Computed values

Compound; Symmetry; Theory; Remark; Energy of formation [eV per atom]; observed
γ′-AlNi3; -; PBE; -; -0.4; formation enthalpy = -36.6 kcal/mol (L1_2)
ZrTaCN; #123; PBEsol; -; -1.1; -
CsBaInP2; #115; PET-OMAD-S (machine-learned potential); -; -0.3; -
B4PAsSb2; #6; PET-OMat-S (machine-learned potential); -; 0.2; -
Ag2AuSn; #25; PBE; -; -0.1; -
Ru6CoNiSi4; #6; PET-OMat-S (machine-learned potential); -; -0.4; -
Hf2Ru2VN5; #139; LAK; doubtful: it includes the strain energy of another functional's geometry; -0.8; -
YVCo3Si; #191; PBE; -; -0.4; -
Ta2WTiSi4; #25; LDA; doubtful: it includes the strain energy of another functional's geometry; -0.3; -
HfZrPt6B; #99; vdW-DF-cx; doubtful: it includes the strain energy of another functional's geometry; -0.9; -
Pr4Ni2GaGe4; #12; PBE; -; -0.7; -
PbAl2HfO6; #155; r2SCAN; -; -2.8; -
PbCd4Se5; #44; vdW-DF2; doubtful: it includes the strain energy of another functional's geometry; -0.5; -
MgAl2TiO6; #148; revPBE; -; -2.8; -
indium monotelluride; #187; LDA; -; -0.3; InTe (I4/mcm): formation enthalpy = -17.2 kcal/mol, or -0.373 eV/atom (298 K)
CrAl5; #167; PET-OMat-S (machine-learned potential); -; -0.1; -